DFT results

When the SiF₃I/HfSi(210) adsorption system (Si-terminated surface, crystal axes chosen so that b < c < a) is calculated with rev-vdW-DF2, the zero-point energy change on adsorption is 0.01 eV, the net Bader charge on the adsorbate is -0.08 e, the work function change on adsorption (one adsorbate per 1.07 nm²) is -0.18 eV and the highest harmonic wavenumber of the adsorbate is 945 cm-1.
When a Si(CH₃)₃(N(C(CH₃)(NCH₃))(CH₃)) surface species on the Ni (111) facet is calculated with rev-vdW-DF2, the zero-point energy change on adsorption is 0.01 eV, the net Bader charge on the adsorbate is -0.33 e, the work function change on adsorption (one adsorbate per 1.32 nm²) is -1.32 eV and the highest harmonic wavenumber of the adsorbate is 3038 cm-1.
We ran rev-vdW-DF2 on CH3C(CH2)NH2 adsorbed on Ni/Si-terminated NiSi(010) (axes b < a < c) and found that its zero-point energy change on adsorption is 0.07 eV, its net Bader charge on the adsorbate is -1.13 e, its work function change on adsorption (one adsorbate per 1.16 nm²) is -0.77 eV and its highest harmonic wavenumber of the adsorbate is 3317 cm-1.